MACE-MPA-0 (machine-learned potential) run on tantalum nitride Ta4N5 (#87), Se_N center (5-fold site), site fraction 1/20 finished: ΔE_sub = 2.93 eV
r2SCAN meta-GGA run on full-Heusler FeCo2Ga, Nb_Fe center, site fraction 1/8 finished: ΔE_sub = 0.01 eV
TM run on YCuBC (P4/nmm), Co substituting for Cu, 1 in 8 (remark: doubtful: it includes the strain energy of another functional's geometry) finished: ΔE_sub = -0.33 eV
r2SCAN meta-GGA run on pyrite-type lead dioxide (#205), Ir_Pb center, site fraction 1/8 finished: ΔE_sub = 0.39 eV
DFT (PBEsol) run on manganese nickel antimonide Mn2Ni9Sb (#123), Sn_Sb center, site fraction 1/4 finished: ΔE_sub = -0.13 eV
SevenNet-l3i5 (machine-learned potential) run on Y4AsP2Se (P2/m), S substituting for Se, 1 in 4 finished: ΔE_sub = -0.27 eV
vdW-DF-C09 run on 6R-tantalum disulfide, C_S center (site 3 of 4), site fraction 1/16 (remark: doubtful: it includes the strain energy of another functional's geometry) finished: ΔE_sub = 3.85 eV
HSE06 hybrid DFT run on radium sulfide RaS2 (#15), Se_S center, site fraction 1/16 finished: ΔE_sub = 0.10 eV
r2SCAN meta-GGA run on Zn3WN4 (Pmn21), Bi substituting for Zn (site 2 of 2), 1 in 12 finished: ΔE_sub = 4.07 eV
r2SCAN meta-GGA run on Ca3Al3Si2TaO14 (P321), Cd substituting for Al, 1 in 9 (remark: doubtful: the cell isn't fully relaxed) finished: ΔE_sub = 7.82 eV
r2SCAN meta-GGA run on intermetallic RhCu2Al3 (#123), Ge_Al center (next to 6 Al, 4 Cu and 4 Rh), site fraction 1/12 finished: ΔE_sub = 1.70 eV
r²SCAN+rVV10 run on M-type lutetium tantalate, Ru_Lu center, site fraction 1/4 finished: ΔE_sub = 9.75 eV